With r2SCAN, we obtain for an indium-for-silicon substitution in SiWO₅ (C2/c) (1 in 4) a total spin moment per cell of 1 μB and a highest spin magnetic moment among all atomic sites of 0.086 μB.
With HLE17, we obtain for an iron-for-copper substitution in 2H delafossite CuAlO₂ (1 in 8) a total spin moment per cell of 2.991 μB and a highest spin magnetic moment among all atomic sites of 2.977 μB.